We ran r2SCAN+rVV10 on CaYGaGeO6 [I41/a] and found that its energy of formation is -2.86 eV/atom.